Computed values

compound & case & theory & remark & result \\
\hline
NiSi thermal ALD (NiCl2 pulse, then SiH3CH3 pulse) on the Ni/Si-terminated (010) face of NiSi, axes b < a < c & doses: 10 Pa for 2 s then 100 Pa for 10 s, with 5 s purges & a mean-field microkinetic model on optB88-vdW//rev-vdW-DF2 (worse than guessing on published processes) & this model missed its lab check; growth may be false or begin too cold, as the functionals may put it too far downhill; growth from the precursor alone may be false; some by-products' volatility is assumed; saturation is unsure, as dense layers rebuild the surface; self-limited growth, with solid C favoured; the amount may depend on the film's assumed reach & net growth per cycle of nickel at a deposition temperature of 300 °C 21 atoms/nm²; net growth per cycle of silicon at a deposition temperature of 300 °C 25 atoms/nm² \\
thermal Ni ALD on Ni(111) with CpNiNO dosed first, HI second and H2 third & doses: 10 Pa for 2 s then 100 Pa for 10 s then 100 Pa for 10 s, with 5 s purges & a mean-field microkinetic model on r2SCAN+rVV10//rev-vdW-DF2 (worse than guessing on published processes) & this model missed its lab check; the model has no sink for the precursor's carbon, so any that stays limits growth; self-limited growth & net growth per cycle of nickel at a deposition temperature of 300 °C 4.7 atoms/nm²; net growth per cycle of nickel at a deposition temperature of 400 °C 0.28 atoms/nm² \\